Computed values

Task: estimate the SevenNet-0+D3(BJ) (machine-learned potential) result for Rb2LaYO4 in P2/m, monoclinic.
Answer: incompressibility 76 GPa

Task: estimate the EAM (force field) result for ZrCoCu4 in F-43m, cubic.
Answer: shear modulus (VRH average) 55.69 GPa, polycrystalline Young's modulus (Hill) 148.0 GPa, second-order elastic constant C11 202.4 GPa, second-order elastic constant C12 114.8 GPa, second-order elastic constant C44 65.40 GPa and Poisson's ratio from the Hill-averaged bulk and shear moduli 0.329

Task: estimate the r²SCAN result for Be2HgSSe2 in Cmc21, orthorhombic.
Answer: calculated lowest direct band-gap energy E_dir 2.284 eV

Task: estimate the PET-OMat-S (machine-learned potential) result for InGaP2 in P3m1, trigonal (ε_biax = -0.75% in the (0001) plane).
Answer: volume 23.4 Å³/atom

Q: What does PET-MAD-S 1.6 (machine-learned potential) give for Sc6Zn4CdSi in Cmmm, orthorhombic?
A: The volume is 18.9 Å³/atom.

Q: What does AK13 give for InGa2Al3As6 in P3m1, trigonal (+1.6% [11-20] uniaxial strain)?
A: The calculated lowest direct band-gap energy E_dir is 1.322 eV.

Q: What does r²SCAN give for Na2Li4UO6 in P-3m1, trigonal?
A: The volume is 13.2 Å³/atom.

Q: What does PBEsol give for In3GaP3Sb in Amm2, orthorhombic?
A: The incompressibility is 62 GPa.

Q: What does r²SCAN give for Sr2UZnO6 in Fm-3m?
A: The shear modulus (VRH average) is 50.90 GPa, the polycrystalline Young's modulus (Hill) is 135.1 GPa, the second-order elastic constant C11 is 199.2 GPa, the second-order elastic constant C12 is 95.32 GPa and the second-order elastic constant C44 is 50.23 GPa.

Task: estimate the GW (G₀W₀@r²SCAN) result for C13H12N2O2 in P-1, triclinic (ε_biax = +2.4% in the (001) plane).
Answer: calculated energy gap 5.27 eV

Task: estimate the r²SCAN+D3(BJ) result for Mg2CdSn3O6 in Cm, monoclinic (+4.5% [100]/[010] shear strain) (remark: doubtful).
Answer: hole conductivity effective mass (directional harmonic mean) 0.869 m_0

Task: estimate the EAM (force field) result for Co3PtCu4 in P2/m, monoclinic (ε_biax = +1.6% in the (001) plane).
Answer: strain-induced change in total energy 2.168 meV/atom and mean in-plane normal stress in the tension-positive convention 1.781 GPa